Simulation summary

Crystal & Space group & System & Theory & Remark & Result & experiment \\
\hline
rhombohedral ScLuS$_3$ & R$\bar{3}$c & - & PBE & - & hole effective mass (harmonic mean over directions) 0.388 m_e & - \\
HfO2 & - & sheet & PBE & - & hole effective mass (harmonic mean over directions) 1.649 m_e; mean 2D Young's modulus 157.3 N/m & - \\
monoclinic LiBiZrTiO$_6$ & Cm & - & r2SCAN & - & hole effective mass (harmonic mean over directions) 1.839 m_e & - \\
cubic Sn$_3$N$_4$ (tin nitride) & I$\bar{4}$3d & - & r2SCAN & doubtful & hole effective mass (harmonic mean over directions) 1.329 m_e & - \\
thortveitite-type indium germanate & C2/m & +1.8% shear deformation between [100] and [010] & PBEsol & - & hole effective mass (harmonic mean over directions) 1.225 m_e; strain energy 0.648 meV atom⁻¹; shearing stress 0.872 GPa & - \\
hexagonal ScTlS$_2$ & P6$_3$/mmc & - & GLLB-SC & - & hole effective mass (harmonic mean over directions) 0.385 m_e & - \\
rhombohedral Zr$_3$Ge$_3$N$_8$ & R3 & - & vdW-DF-C09 & doubtful: it relaxed to a cell whose proportions differ from the given one's by over 8% & hole effective mass (harmonic mean over directions) 2.415 m_e & - \\
rhombohedral InScGaAlO$_6$ & R3 & uniaxially strained by +1.5% along [0001] & rSCAN & doubtful & hole effective mass (harmonic mean over directions) 2.774 m_e & - \\
trigonal CaCdZnSe$_3$ & P3m1 & - & PBEsol & - & hole effective mass (harmonic mean over directions) 0.493 m_e & - \\
rhombohedral Ga$_{2}$InAlO$_{6}$ & R3 & - & PBEsol & doubtful & hole effective mass (harmonic mean over directions) 1.458 m_e & - \\
monoclinic InSc$_3$O$_6$ & Cm & - & PBEsol & - & hole effective mass (harmonic mean over directions) 2.717 m_e & - \\
rhombohedral KInS$_2$ & R$\bar{3}$m & +1.5% biaxial (0001) strain at constant perpendicular cell length & PBEsol & - & hole effective mass (harmonic mean over directions) 0.681 m_e; strain energy 3.812 meV atom⁻¹; average in-plane stress (σ$_{xx}$ + σ$_{yy}$)/2 (tensile > 0) 1.746 GPa & - \\
rhombohedral CaB$_2$PtO$_6$ & R$\bar{3}$ & biaxially strained by +0.5% in the (10$\bar{1}$0) plane & PW91 & doubtful & hole effective mass (harmonic mean over directions) 2.328 m_e & - \\
rhombohedral ZnSiN$_2$ (zinc silicon nitride) & R$\bar{3}$m & - & PBE & - & hole effective mass (harmonic mean over directions) 0.677 m_e & - \\
hexagonal ZnS (zinc sulphide) & P6$_3$mc & biaxially strained by +4.5% in the (0001) plane & PBEsol & - & hole effective mass (harmonic mean over directions) 0.388 m_e; strain energy 34.48 meV atom⁻¹; average in-plane stress (σ$_{xx}$ + σ$_{yy}$)/2 (tensile > 0) 6.290 GPa & unstrained ZnS (phase not stated): hole mass 0.59 m_e \\
trigonal Mg$_4$SnSiO$_8$ & P3m1 & uniaxially strained by +0.5% along [0001] & LDA & - & hole effective mass (harmonic mean over directions) 3.436 m_e; strain energy 0.239 meV atom⁻¹; uniaxial normal stress (compression negative) 1.382 GPa & - \\
MgCd2SeTe2 & Cm & - & PBEsol & - & hole effective mass (harmonic mean over directions) 0.237 m_e; G$_{Hill}$ 13.71 GPa; E$_{VRH}$ 37.16 GPa; ν$_{VRH}$ 0.355; aggregate compressional wave velocity V$_P$ 3.464 km/s & - \\
tetragonal NaCuO & P4/mmm & - & PBE & doubtful & hole effective mass (harmonic mean over directions) 1.831 m_e & - \\
monoclinic ScAlN$_2$ & Cm & uniaxially strained by -1.5% along [001] & r2SCAN & - & hole effective mass (harmonic mean over directions) 0.959 m_e; strain energy 0.536 meV atom⁻¹; uniaxial normal stress (compression negative) -0.771 GPa & - \\
tetragonal HfSnSi$_2$O$_8$ & I$\bar{4}$m2 & - & LAK & - & hole effective mass (harmonic mean over directions) 2.362 m_e & - \\
MgCd2Te3 & P3m1 & - & WC & - & hole effective mass (harmonic mean over directions) 0.238 m_e & - \\
rhombohedral MgZnGe$_2$O$_6$ & R3 & - & PBE & doubtful & hole effective mass (harmonic mean over directions) 2.518 m_e & - \\
tetragonal Cs$_3$ZnCl$_5$ & I4/mcm & uniaxial ε_[110] = +3%, ε$_⊥$ = 0 & PBE & doubtful & hole effective mass (harmonic mean over directions) 2.285 m_e & - \\
HgClI & P-4m2 & +1.5% shear strain between [100] and [001] & PBEsol+D3 & doubtful & hole effective mass (harmonic mean over directions) 0.553 m_e & - \\